Calculations on the aqueous conversion of [In(C2H4NO2)2(H2O)2]⁺ (octahedral, singlet, ligand bound by 2 amine N and 2 carboxyl O) to [In(C2H4NO2)2(H2O)3]⁺ (capped octahedral, singlet, ligand bound by 2 amine N and 2 carboxyl O) (balanced by liquid water; ligand, in any protonation state: glycinate) with ωB97M-V/SMD//B3LYP-D4 with no outer waters (remark: not checked against measurements) yield a standard Gibbs energy difference (products − reactants) at 25 °C of 17.8 kJ mol⁻¹.